formula	symmetry	theory	result
PtNiY₂Sb₂	P4̄m2	PBE	Debye temperature from elastic constants 290.3 K
B6N3SbP2	P31m	PET-OMAD-S (machine-learned potential)	bulk elastic modulus 193 GPa